Calculated properties

Compound & System & Method & Remark & out-of-plane IR intensity per cell [km/mol] \\
\hline
amorphous SiO2 with 4.1 OH per nm² & band of the rock of CH3 bonded to C (mixed with the twist of CH2 bonded to C and Si; wag of CH2 bonded to C and Si; the higher in wavenumber of 2 such; one mode per cell) at the reacting site before the step O-H* + O-Si(nPr)Cl2* → (O)2Si(nPr)Cl* + HCl (earlier: Si(nPr)Cl3 binds at O-H and loses Cl as HCl), 1.5 nm² cell & r2SCAN+rVV10 & not checked against measurements; one small patch, and a learned potential made the glass & 0.0 \\
Si(110) with adsorbed H covering the rest of the surface & band of the Si-H stretch of SiH bonded to three Si (2 modes per cell) beside the reacting site before the step AsH3(g) → AsH2* + H* (at two bonded surface atoms (bare Si and bare Si)), 1.3 nm² per periodic cell & rev-vdW-DF2 & not checked against measurements & 20 \\